Computed values

PBEsol predicts that Sr2TaNbO7 (Cm) (-4.5% biaxial strain in the (001) plane) (remark: without LO-TO splitting) has a highest Γ-point phonon frequency of 892 cm-1.
r2SCAN predicts that MoTa₄ (R-3m) (uniaxial strain ε = +2.25% along [11-20]) (remark: without LO-TO splitting) has a highest Γ-point phonon frequency of 210 cm-1.
PBEsol predicts that AuBaGe (P-6m2) (remark: without LO-TO splitting) has a highest Γ-point phonon frequency of 178 cm-1.
PBEsol gives Ba₅TeSe₄ (Immm) (remark: without LO-TO splitting) a highest Γ-point phonon frequency of 147 cm-1.
r2SCAN predicts that ZnPtC₄N₄ (P4₂/mcm) (remark: without LO-TO splitting) has a highest Γ-point phonon frequency of 2292 cm-1.
PET-OMAD-S (machine-learned potential) gives Al₃InP₂As₂ (Cm) (remark: without LO-TO splitting) a highest Γ-point phonon frequency of 418 cm-1.
PBEsol predicts that PbCa₃F₈ (Pm-3m) (biaxial ε∥ = -0.8%, (001) plane) (remark: without LO-TO splitting) has a highest Γ-point phonon frequency of 395 cm-1.
Stillinger-Weber (force field) predicts that HgZnSe2 (Cm) (remark: without LO-TO splitting) has a highest Γ-point phonon frequency of 318 cm-1.
PBEsol predicts that GaZnMg (P6₃/mmc) (remark: without LO-TO splitting) has a highest Γ-point phonon frequency of 265 cm-1.
In the lab, C (diamond, Fd-3m) shows a highest zone-centre phonon of 1332 cm⁻¹ (single crystal, Raman). LDA gives C (R-3m) (remark: doubtful: the k-mesh, or the interpolation on it, may be too coarse; without LO-TO splitting) a highest Γ-point phonon frequency of 1614 cm-1.
PET-OMat-S (machine-learned potential) predicts that GaZr₅ (Cmmm) (remark: without LO-TO splitting) has a highest Γ-point phonon frequency of 186 cm-1.
PET-OMAD-S (machine-learned potential) predicts that MgZrIrAl (F-43m) (remark: without LO-TO splitting) has a highest Γ-point phonon frequency of 325 cm-1.
r2SCAN predicts that GaAl4P4Sb (R3m) (remark: without LO-TO splitting) has a highest Γ-point phonon frequency of 460 cm-1.
PBEsol predicts that Cd3SnS2Se2 (Cmmm) (on the lattice of Pb3SnS2Se2) (remark: without LO-TO splitting) has a highest Γ-point phonon frequency of 146 cm-1.
r2SCAN predicts that Zn₂MgSrBa₂Se₆ (C2/m) (remark: without LO-TO splitting) has a highest Γ-point phonon frequency of 239 cm-1.
r2SCAN gives Cd₂Pt₄Y₃Ca (C2) (remark: without LO-TO splitting) a highest Γ-point phonon frequency of 222 cm-1.
rev-vdW-DF2 gives Rh₂BaGeAs (I4mm) (biaxial ε∥ = +3%, (001) plane) (remark: without LO-TO splitting) a highest Γ-point phonon frequency of 226 cm-1.
PBEsol gives In6SbAs5 (Cm) (remark: without LO-TO splitting) a highest Γ-point phonon frequency of 244 cm-1.
MACE-MPA-0 (machine-learned potential) predicts that NbZrGe₂Sb₂ (P4mm) (biaxial ε∥ = -3%, (001) plane) (remark: without LO-TO splitting) has a highest Γ-point phonon frequency of 253 cm-1.
SevenNet-0+D3(BJ) (machine-learned potential) gives Th₃Te₃H₃IBr₂ (Cm) (remark: without LO-TO splitting) a highest Γ-point phonon frequency of 1004 cm-1.
r2SCAN gives Mn4AlC (I422) (remark: without LO-TO splitting) a highest Γ-point phonon frequency of 650 cm-1.
PET-MAD-S 1.6 (machine-learned potential) gives Hg₄SSe₂Te (P-4m2) (remark: without LO-TO splitting) a highest Γ-point phonon frequency of 215 cm-1.
MACE-MPA-0 (machine-learned potential) gives AlIrMnTa (F-43m) (remark: without LO-TO splitting) a highest Γ-point phonon frequency of 294 cm-1.
MACE-MPA-0 (machine-learned potential) predicts that AlTa₂ (I4/mmm) (remark: without LO-TO splitting) has a highest Γ-point phonon frequency of 193 cm-1.